Computed values

DFT (PBEsol) predicts that a (11-20) slab of Ge$_{3}$C [P6$_{3}$mc, No. 186] (7.3-Å-thick slab) (remark: doubtful: it includes the strain energy of another functional's geometry) has a specific surface energy of 0.74 J/m².

r2SCAN meta-GGA predicts that a (100) slab of D022-Ga$_{3}$Ti (3.7-Å-thick slab) (remark: doubtful: it includes the strain energy of another functional's geometry) has a specific surface energy of 1.57 J/m².

When the (110) surface of GaP (F-43m) is measured, the surface energy is 1.5 J/m² (single crystal, (110) face, indentation bend fracture). PBE+D4 gives a (110) slab of gallium phosphide (GaP) (3.8-Å-thick slab) (remark: doubtful: it includes the strain energy of another functional's geometry) a specific surface energy of 0.90 J/m².

PET-MAD-S 1.6 (machine-learned potential) gives a (110) slab of rock-salt HfN (11.3-Å-thick slab) a specific surface energy of 2.85 J/m².

DFT (PBEsol) gives a (001) slab of scheelite-type TcRbO$_{4}$ [I4$_{1}$/a, No. 88] (13.1-Å-thick slab) a specific surface energy of 0.13 J/m².

DFT (PBEsol) gives a (010) slab of ordered Ta$_{0.5}$Nb$_{0.5}$As$_{0.5}$P$_{0.5}$ [Imm2, No. 44] (8.5-Å-thick slab) (remark: doubtful: it includes the strain energy of another functional's geometry) a specific surface energy of 2.79 J/m².

r2SCAN+D4 gives the (0001) surface of ZnAg3 [P63/mmc] (11.6 Å film) (remark: doubtful: it includes the strain energy of another functional's geometry) a specific surface energy of 1.11 J/m².

PW91 gives a (100) slab of BiSbSe$_{3}$ [Pnma, No. 62] (17.4-Å-thick slab) (remark: doubtful: it includes the strain energy of another functional's geometry) a specific surface energy of 0.04 J/m².

LDA+U gives a (001) slab of CoSbS [P2$_{1}$3, No. 198] (5.8-Å-thick slab) (remark: doubtful: it includes the strain energy of another functional's geometry) a specific surface energy of 1.03 J/m².

r2SCAN meta-GGA gives a (001) slab of Ir (7.7-Å-thick slab) a specific surface energy of 3.18 J/m².

DFT (PBE) predicts that the (110) surface of Mo2CoNi [Pmmm] (4.3 Å film) has a specific surface energy of 2.37 J/m².

DFT (PBEsol) gives a (001) slab of TiGeSi [C2/c, No. 15] (6.5-Å-thick slab) a specific surface energy of 1.93 J/m².

DFT (PBEsol) gives a (11-20) slab of anti-CdCl2-type Cs$_{2}$O (6.2-Å-thick slab) a specific surface energy of 0.23 J/m².

PBE+D3(BJ) predicts that a (110) slab of zinc-blende CdSe (11.0-Å-thick slab) (remark: doubtful: it includes the strain energy of another functional's geometry) has a specific surface energy of 0.44 J/m².

DFT (PBEsol) predicts that a (110) slab of In-Co compound InCo [Pm-3m, No. 221] (4.3-Å-thick slab) has a specific surface energy of 1.31 J/m².

DFT (PBEsol) gives the (110) surface of AgCdSb [F-43m] (6.9 Å film) a specific surface energy of 0.64 J/m².